{"compound": "La5CO4", "space_group": "#71", "method": "r2SCAN meta-GGA", "La 5d electron count per atom (filled states)": 1.7, "E_F-referenced center of mass of the occupied La 5d partial DOS [eV]": -3.04, "La 4f electron count per atom (filled states)": 0.2, "E_F-referenced center of mass of the occupied La 4f partial DOS [eV]": -2.85, "C 2p electron count per atom (filled states)": 3.0, "E_F-referenced center of mass of the occupied C 2p partial DOS [eV]": -1.65}
{"compound": "MnMoB3", "space_group": "#63", "method": "r2SCAN meta-GGA", "Mo 4d electron count per atom (filled states)": 5.1, "E_F-referenced center of mass of the occupied Mo 4d partial DOS [eV]": -4.60, "Mn 3d electron count per atom (filled states)": 5.8, "E_F-referenced center of mass of the occupied Mn 3d partial DOS [eV]": -2.82, "B 2p electron count per atom (filled states)": 2.5, "E_F-referenced center of mass of the occupied B 2p partial DOS [eV]": -6.24}
{"compound": "Rb2GeOSeS", "space_group": "#12", "method": "r2SCAN+rVV10", "Rb 4p electron count per atom (filled states)": 6.0, "band center ε_4p − E_VBM of occupied Rb states [eV]": -9.97, "Ge 4s electron count per atom (filled states)": 0.9, "band center ε_4s − E_VBM of occupied Ge states [eV]": -8.52, "Ge 4p electron count per atom (filled states)": 1.6, "band center ε_4p − E_VBM of occupied Ge states [eV]": -4.62}
{"compound": "AlGa3O6", "space_group": "#148", "method": "r2SCAN meta-GGA", "O 2p electron count per atom (filled states)": 5.0, "band center ε_2p − E_VBM of occupied O states [eV]": -2.32}
{"compound": "C11H12O5S", "space_group": "#2", "method": "r2SCAN+rVV10", "C 2p electron count per atom (filled states)": 2.8, "band center ε_2p − E_VBM of occupied C states [eV]": -4.48, "H 1s electron count per atom (filled states)": 0.6, "band center ε_1s − E_VBM of occupied H states [eV]": -5.12, "O 2p electron count per atom (filled states)": 4.7, "band center ε_2p − E_VBM of occupied O states [eV]": -3.22}
{"compound": "FeH3C4PO4", "space_group": "Cc", "method": "r2SCAN+rVV10", "Fe 3d electron count per atom (filled states)": 6.9, "band center ε_3d − E_VBM of occupied Fe states [eV]": -2.01, "H 1s electron count per atom (filled states)": 0.8, "band center ε_1s − E_VBM of occupied H states [eV]": -4.86, "C 2p electron count per atom (filled states)": 2.2, "band center ε_2p − E_VBM of occupied C states [eV]": -5.74}
{"compound": "La4SbAsTe2", "space_group": "#10", "method": "r2SCAN+rVV10", "La 5d electron count per atom (filled states)": 2.1, "La 4f electron count per atom (filled states)": 0.2, "E_F-referenced center of mass of the occupied La 4f partial DOS [eV]": -2.12, "Sb 5s electron count per atom (filled states)": 1.4, "E_F-referenced center of mass of the occupied Sb 5s partial DOS [eV]": -9.29, "Sb 5p electron count per atom (filled states)": 3.7}
{"compound": "GaPO4·H2O", "space_group": "C2/c", "method": "r2SCAN meta-GGA", "P 3p electron count per atom (filled states)": 1.1, "band center ε_3p − E_VBM of occupied P states [eV]": -5.08, "O 2p electron count per atom (filled states)": 5.0, "band center ε_2p − E_VBM of occupied O states [eV]": -3.26}